| crystal | space group | system | functional | remark | result |
|---|---|---|---|---|---|
| ZnS | F-43m | intrinsic stacking fault on (111), under 3% tensile strain along the plane's normal, counting the work against that constant stress | r²SCAN | not checked against measurements | fault energy per unit area 6.2 mJ/m² |
| unsupported (110) nanosheet comprising 5 cationic layers of t-ZrO2 (P42/nmc) | - | 3.6 x 3.6 x 5.2 Å reference cell for hkl, uncovered surfaces, symmetry kept fixed | r2SCAN+rVV10 | not checked against measurements; keeps its phase only while its symmetry is held | mean cation Bader charge QB in cation layer 1 from the surface, averaged over the upper and lower faces 2.61 e; mean cation Bader charge QB in cation layer 2 from the surface, averaged over the upper and lower faces 2.68 e; mean cation Bader charge QB in cation layer 3 from the surface, averaged over the upper and lower faces 2.67 e |
| Ni dissolved interstitially in a-SiCN:H with 39% H | - | midgap Fermi level | r2SCAN+rVV10 on r2SCAN geometries | not checked against measurements; the glass is a bond-switching model | thermodynamically stable charge state 0.00 e |
| zinc-blende GaAs | F-43m | N on As's site next to interstitial H, charge +1, C3v symmetry, atom: the defect's N, with 1 H and 3 Ga as neighbours | r²SCAN | - | Einstein frequency along the stiffest axis (all other atoms fixed) 919 1/cm; Einstein wavenumber along the intermediate principal axis (all other atoms fixed) 465 1/cm; ν̃_E (softest axis, all other atoms fixed) 465 1/cm |
| dissociative electron attachment to gas-phase SeI producing Se⁻ and I | - | - | B2GP-PLYP-D3(BJ)//ωB97X-D3(BJ) | not checked against measurements | thermochemical reaction threshold ΔE(0 K) 0.00 eV |
| gaseous SnCl3I⁻ | - | doublet, anion of: trichloroiodotin | ωB97X-D3(BJ) | - | max. Hirshfeld spin on any one Cl atom 0.18; Hirshfeld ρs(I) 0.35 |
| cubic ordered Si0.5Ge0.5 | F-43m | recoil event initiated on the germanium sublattice, single 13.1 eV recoil event, 4 Si nearest neighbours, 144-atom supercell at 0 K, initial velocity ~3° from [111] and 68° from the vector to one of those neighbours, aimed to miss the Si atom 4.1 Å ahead by 2.1 Å | r2SCAN molecular dynamics | - | time to peak potential energy 248.7 fs; PKA displacement at the potential energy maximum 5.23 Å; closest approach between any two germanium atoms in the cell 2.40 Å; minimum Ge–Si pair separation r_min attained in the simulation box 2.19 Å; closest approach between any two silicon atoms in the cell 2.39 Å |
| Si44N62H26 model of a-SiN:H with 20% hydrogen content | - | reaction Si-H + H2O → Si-OH + H2 of one molecule with one Si-H bond, minimum from a search over such bonds | rev-vdW-DF2 on r2SCAN+rVV10 geometries | the same calculation in r2SCAN+rVV10 missed its lab check on reaction energies; the glass is a bond-switching model | reaction energy (relative to the gas-phase molecule and pristine glass, by-product in the gas phase, negative if exothermic) -1.35 eV |
| AlMe3 adsorbed on β-Si3N4(0001) with 6.0 NH2 and 6.0 NH per nm² | - | molecular adsorption, coverage 0.67 nm⁻² | r2SCAN+rVV10 | - | min. d(Al–N), adsorbate Al to surface N 2.03 Å; maximum change in Al–C bond length upon adsorption 0.036 Å |
| cubic LiIrIn2 | Fm-3m | - | r2SCAN+SOC + Boltzmann transport | the same calculation in r2SCAN missed its lab check | electron-phonon resistivity ρe-ph at T = 295 K 10.5 μΩ·cm; electron-phonon resistivity ρe-ph at T = 373 K 13.4 μΩ·cm; electron-phonon resistivity ρe-ph at T = 673 K 24.5 μΩ·cm |
| the reaction Ru(C2H5)Cp(CO)2* → Ru(cyclo[CCHCHCHCH])(C2H5)(CO)2* + H* on Ru(0001) precovered with 10.1 O per nm² | - | 1.59 nm² cell | r2SCAN+rVV10//rev-vdW-DF2 | the same calculation in rev-vdW-DF2 missed its lab check on clean surfaces' barriers; it binds differently on the clean surface | transition-state destabilisation relative to the clean surface, both energies referenced to the gas (positive = less stable) 2.89 eV |
| the gas-phase dissociative electron attachment e⁻ + PdOBr → PdBr⁻ + O | - | - | B2GP-PLYP-D3(BJ)//ωB97X-D3(BJ) | not checked against measurements | thermochemical reaction threshold ΔE(0 K) 0.04 eV |